DFT results

We ran PET-OMat-S (machine-learned potential) on neutral ruthenium on the antimony site in half-Heusler TaRuSb (24-atom host supercell, chemical potentials taken from the elemental phases) and found that its formation energy E_f is 3.48 eV.